Simulation summary

compound, case, functional, remark, result
one O2 molecule on free-standing monolayer h-BN with a ten-atom hole (two fused rings) whose 8 rim atoms each carry one H, "the relaxed defect's two sides differ, and one is called the upper, at the transition state for passing through", RPBE-D3(0) on r2SCAN+rVV10 geometries, the molecule can also react with the sheet, net spin moment 2 μB
vacant O site near the boundary between non-crystalline Y2O3 and non-crystalline SiO2, "4.3 Å into the amorphous SiO2 from interface 1, at a site bonded to 2 Si", HSE06 hybrid DFT, one site in one model, "net spin moment (charge state +1) 1 μB; shortest distance across the vacancy, Si-Si (charge state +1) 3.85 Å; largest Hirshfeld spin of one atom, on Si (charge state +1) 0.65 μB"
an O vacancy with added S near the interface of amorphous Al2O3 on amorphous InGaZnO4, 0.6 Å into the amorphous Al2O3 from interface 1, HSE06 hybrid DFT, one site in one model; the passivant doesn't stay bonded at the defect; its depth differs with its charge, "net spin moment (charge state +6) 0.00 μB; length of the S atom's shortest bond, to O (charge state +6) 1.486 Å; intrinsic atomic orbital (IAO) charge of the S atom (charge state +6) 1.72 e"
Ga_As near the HfO2/GaAs(110) interface, "1.1 Å into the GaAs from interface 1, the upper (110) face of GaAs against HfO2, at a site bonded to 3 Ga + 1 Hf", HSE06 hybrid DFT, one site in one model, "net spin moment (charge state +2) 0.00 μB; length of the Ga atom's shortest bond, to Ga (charge state +2) 2.436 Å; intrinsic atomic orbital (IAO) charge of the Ga atom (charge state +2) 0.21 e"
V_In near the HfO2/In-terminated InAs(001) interface, "1.0 Å into the InAs from interface 2, the lower cation-terminated (001) face of InAs against HfO2, at a site bonded to 2 As + 2 O", HSE06 hybrid DFT, one site in one model; the defect moves or rebonds away from this site, "net spin moment (charge state +3) 0.00 μB; shortest distance across the vacancy, O-As (charge state +3) 1.76 Å"
vacant O site near the boundary between non-crystalline La2O3 and non-crystalline HfO2, "4.9 Å into the amorphous La2O3 from interface 1, at a site bonded to 4 La", HSE06 hybrid DFT, one site in one model, "net spin moment (charge state 0) 0.00 μB; shortest distance across the vacancy, La-La (charge state 0) 3.78 Å; largest Hirshfeld spin of one atom, on La (charge state 0) -0.09 μB"
monolayer puckered SnS (free-standing) containing Si_Sn, -, HSE06 hybrid DFT, "the same atoms are lower as another defect; such sites, shapes and spins missed their lab check", "net spin moment (charge 0) 0.0 μB; distance from the Si atom to its nearest neighbour, S (charge 0) 2.27 Å; Bader charge of the Si atom (charge 0) 1.29 e; net spin moment (charge -1) 1 μB; distance from the Si atom to its nearest neighbour, S (charge -1) 2.11 Å; Bader charge of the Si atom (charge -1) 1.71 e"
V_N + 2H defect close to the interface of Si3N4 on the polar faces of GaN, "6.0 Å into the GaN from interface 2, the N face, (000-1), of GaN against Si3N4", HSE06 hybrid DFT, one site in one model; its depth differs with its charge, net spin moment (charge state +3) 0.00 μB
substitutional carbon (C_O) with additional hydrogen near the a-Al2O3/a-InGaZn4O7 heterointerface, 0.3 Å into the amorphous Al2O3 from interface 1, HSE06 hybrid DFT, one site in one model, "net spin moment (charge state +4) 1 μB; largest Hirshfeld spin of one atom, on C (charge state +4) 0.41 μB"
missing Si atom close to the Si4O5N2/Si(001) heterointerface, "2.1 Å into the Si from interface 1, at a site bonded to 4 Si", HSE06 hybrid DFT, one site in one model; a broken-symmetry spin state, "net spin moment (charge state 0) 0.00 μB; shortest distance across the vacancy, Si-Si (charge state 0) 2.74 Å; largest Hirshfeld spin of one atom, on Si (charge state 0) 0.53 μB"
Si on C's site near the interface of nitrided SiO2 on the polar faces of 4H-SiC, "3.1 Å into the 4H-SiC from interface 2, the C face, (000-1), of 4H-SiC against nitrided SiO2, at a site bonded to 4 Si", HSE06 hybrid DFT, one site in one model, "net spin moment (charge state -1) 1 μB; length of the Si atom's shortest bond, to C (charge state -1) 2.029 Å; intrinsic atomic orbital (IAO) charge of the Si atom (charge state -1) 0.25 e; largest Hirshfeld spin of one atom, on Si (charge state -1) 0.16 μB"
a Se vacancy with added 2 H near the interface of amorphous Al2O3 on monolayer WSe2, 1.6 Å into the monolayer WSe2 from interface 1, HSE06+D3(BJ), one site in one model, "net spin moment (charge state -3) 1 μB; largest Hirshfeld spin of one atom, on W (charge state -3) 0.59 μB"
"interstitial H near the SiO2/Si0.5Ge0.5(001) interface, with Si0.5Ge0.5 strained to match Si", "8.6 Å into the Si0.5Ge0.5 from interface 1, bonded to 1 Ge + 1 Si at charge +1, bonded to 1 Si at charge -1", HSE06 hybrid DFT, one site in one model, "net spin moment (charge state +1) 0.00 μB; length of the H atom's shortest bond, to Si (charge state +1) 1.556 Å; intrinsic atomic orbital (IAO) charge of the H atom (charge state +1) -0.11 e"
nitrogen-vacancy–fluorine complex near the interface of Al2O3-capped GaN(0001), "4.1 Å into the GaN from interface 1, the Ga face, (0001), of GaN against Al2O3", HSE06 hybrid DFT, one site in one model, "net spin moment (charge state 0) 0.00 μB; length of the F atom's shortest bond, to Ga (charge state 0) 1.904 Å; intrinsic atomic orbital (IAO) charge of the F atom (charge state 0) -0.45 e"
one H atom on free-standing graphene with a six-atom hole (one ring) whose 6 rim atoms each carry one H, where it lands, RPBE-D3(0) on r2SCAN+rVV10 geometries, -, net spin moment 1 μB
"Cl_S + Cl_S (top–bottom nearest neighbors) in WS2 (2H, free-standing monolayer)", -, HSE06 hybrid DFT, "such sites, shapes and spins missed their lab check", net spin moment (charge +2) 0.0 μB; net spin moment (charge +1) 1 μB; net spin moment (charge 0) 0.0 μB; net spin moment (charge -1) 1 μB
O vacancy close to the GaN(1-100)/SiO2 interface, "5.4 Å into the amorphous SiO2 from interface 1, at a site bonded to 2 Si", HSE06 hybrid DFT, one site in one model, "net spin moment (charge state +1) 1 μB; shortest distance across the vacancy, Si-Si (charge state +1) 2.82 Å; largest Hirshfeld spin of one atom, on Si (charge state +1) 0.35 μB"
Si vacancy near the Al2O3/4H-SiC(0001) interface, "3.3 Å into the 4H-SiC from interface 1, the Si face, (0001), of 4H-SiC against Al2O3, at a site bonded to 4 C", HSE06 hybrid DFT, one site in one model; the defect moves or rebonds away from this site, "net spin moment (charge state +1) 1 μB; shortest distance across the vacancy, C-C (charge state +1) 1.56 Å; largest Hirshfeld spin of one atom, on C (charge state +1) 0.48 μB"
In on Si's site with added H near the interface of pseudomorphic Si0.75Ge0.25 on Si(001), 3.4 Å into the Si0.75Ge0.25 from interface 1, HSE06 hybrid DFT, one site in one model; the passivant doesn't stay bonded at the defect, net spin moment (charge state -2) 0.00 μB
an O vacancy with added N near the interface of amorphous SiO2 on monolayer MoS2, 1.8 Å into the amorphous SiO2 from interface 1, HSE06+D3(BJ), one site in one model, "net spin moment (charge state -1) 0.00 μB; length of the N atom's shortest bond, to Si (charge state -1) 1.637 Å; intrinsic atomic orbital (IAO) charge of the N atom (charge state -1) -1.24 e"
missing O atom near the interface of SiO2 on a relaxed Si0.25Ge0.75(001) substrate, "0.0 Å into the amorphous SiO2 from interface 1, at a site bonded to 2 Si", HSE06 hybrid DFT, one site in one model, "net spin moment (charge state 0) 0.00 μB; shortest distance across the vacancy, Si-Si (charge state 0) 2.43 Å"
substitutional carbon (C_O) with additional hydrogen near the a-HfO2/a-InGaZnO4 heterointerface, 0.9 Å into the amorphous InGaZnO4 from interface 1, HSE06 hybrid DFT, one site in one model, "net spin moment (charge state +2) 1 μB; largest Hirshfeld spin of one atom, on C (charge state +2) 0.41 μB"
interstitial H near the interface of amorphous Al2O3 on SnO(001), "0.2 Å into the SnO from interface 1, bonded to 1 O at charge +1, bonded to 1 Sn at charge -1", HSE06+D3(BJ), one site in one model, "net spin moment (charge state +1) 0.00 μB; length of the H atom's shortest bond, to O (charge state +1) 0.978 Å; intrinsic atomic orbital (IAO) charge of the H atom (charge state +1) 0.38 e"
As on Si's site near the interface of SiO2 on Si(001) (model 3), "1.6 Å into the amorphous SiO2 from interface 2, at a site bonded to 4 O", HSE06 hybrid DFT, one site in one model, "net spin moment (charge state -1) 0.00 μB; length of the As atom's shortest bond, to O (charge state -1) 1.794 Å; intrinsic atomic orbital (IAO) charge of the As atom (charge state -1) 1.31 e"
a Si vacancy near the interface of HfO2/SiO2 on Si(110), "0.8 Å into the Si from interface 1, the upper (110) face of Si against SiO2, at a site bonded to 1 O + 3 Si", HSE06 hybrid DFT, one site in one model; the carrier is trapped on other atoms nearby, "net spin moment (charge state -1) 1 μB; shortest distance across the vacancy, O-Si (charge state -1) 1.68 Å; largest Hirshfeld spin of one atom, on Si (charge state -1) 0.21 μB"
V_O near the interface of orthorhombic Hf0.5Zr0.5O2 with its (100) face on amorphous Al2O3, "0.1 Å into the orthorhombic Hf0.5Zr0.5O2 from interface 2, at a site bonded to 1 Al + 1 Hf + 1 Zr", HSE06 hybrid DFT, one site in one model, "net spin moment (charge state +1) 1 μB; shortest distance across the vacancy, Al-Hf (charge state +1) 3.28 Å; largest Hirshfeld spin of one atom, on Zr (charge state +1) 0.27 μB"
H_i at the SiO2/Al0.25Ga0.75N interface for both polarities of Al0.25Ga0.75N, "2.4 Å into the amorphous SiO2 from interface 1, the metal face, (0001), of Al0.25Ga0.75N against SiO2, bonded to 1 O at charge +1, bonded to 1 Al + 1 Si at charge -1", HSE06 hybrid DFT, one site in one model; its depth differs with its charge, "net spin moment (charge state -1) 0.00 μB; length of the H atom's shortest bond, to Si (charge state -1) 1.645 Å; intrinsic atomic orbital (IAO) charge of the H atom (charge state -1) -0.24 e"
interstitial H atom near the interface of a Si3N4 layer on Si(111), "0.6 Å into the amorphous Si3N4 from interface 1, bonded to 1 N at charge +1, bonded to 1 Si at charge -1", HSE06 hybrid DFT, one site in one model, "net spin moment (charge state -1) 0.00 μB; length of the H atom's shortest bond, to Si (charge state -1) 1.502 Å; intrinsic atomic orbital (IAO) charge of the H atom (charge state -1) -0.22 e"
interstitial H near the interface of HfO2 on Si(001), "0.1 Å into the amorphous HfO2 from interface 2, the lower (001) face of Si against HfO2, bonded to 1 O at charge +1, bonded to 1 H at charge -1", HSE06 hybrid DFT, one site in one model; the defect moves or rebonds away from this site; its depth differs with its charge, "net spin moment (charge state -1) 0.00 μB; length of the H atom's shortest bond, to H (charge state -1) 0.751 Å; intrinsic atomic orbital (IAO) charge of the H atom (charge state -1) 0.02 e"
near-interface O vacancy with incorporated F in the GeO2/Ge(001) stack, 0.4 Å into the amorphous GeO2 from interface 1, HSE06 hybrid DFT, one site in one model, "net spin moment (charge state -1) 0.00 μB; length of the F atom's shortest bond, to Ge (charge state -1) 1.749 Å; intrinsic atomic orbital (IAO) charge of the F atom (charge state -1) -0.52 e"
"Si dangling-bond site backed by three N and substituted with Sb, near the interface of Si3N4 on the polar orientations of Al0.25Ga0.75N", "5.1 Å into the amorphous Si3N4 from interface 2, the N face, (000-1), of Al0.25Ga0.75N against Si3N4", HSE06 hybrid DFT, one site in one model, "net spin moment (charge state +1) 1 μB; length of the Sb atom's shortest bond, to N (charge state +1) 2.011 Å; intrinsic atomic orbital (IAO) charge of the Sb atom (charge state +1) 1.25 e; largest Hirshfeld spin of one atom, on N (charge state +1) 0.57 μB"
O vacancy near the interface of monoclinic ZrO2 with its (001) face on amorphous SiO2, "0.5 Å into the monoclinic ZrO2 from interface 2, at a site bonded to 1 Si + 2 Zr", HSE06 hybrid DFT, one site in one model, "net spin moment (charge state +1) 1 μB; shortest distance across the vacancy, Si-Zr (charge state +1) 3.55 Å; largest Hirshfeld spin of one atom, on Zr (charge state +1) 0.35 μB"